DFT results

When HfRhSi2 (space group Pnma, #62) is calculated with DFT-r2SCAN, the mean Bader basin volume (Hf) is 13.3 Å³, the mean Bader basin volume (Rh) is 17.9 Å³ and the mean Bader basin volume (Si) is 14.4 Å³.

We ran r2SCAN+U on NaCo2(SeO4)2(OH)·H2O (space group Cm, #8) and found that its largest spin moment within a sphere is 2.59 μB and its best other order less best altermagnet is -1.1 meV per magnetic atom.

When Na3Ce2PuS6 (space group C2/m, #12) is calculated with DFT-r2SCAN, the sizes of spin moments (with spin-orbit coupling, Ce) is 0.98 μB and the sizes of spin moments (with spin-orbit coupling, Pu) is 4.56 μB.

We ran DFT-r2SCAN on Ni5AuZn4 (space group P4/mmm) (remark: elastically unstable) and found that its elastic constant (C11) is 164 GPa, its elastic constant (C12) is 181 GPa, its elastic constant (C13) is 174 GPa, its elastic constant (C33) is 180 GPa, its elastic constant (C44) is 114 GPa and its elastic constant (C66) is 115 GPa.